First-principles data

r2SCAN+rVV10 run on Ge2AsTe6 [C2/c], Ge_i finished: volume change on inserting one Ge atom = 61.4 Å³, net cell magnetic moment change ΔM for one added Ge atom = 0.00 Bohr magnetons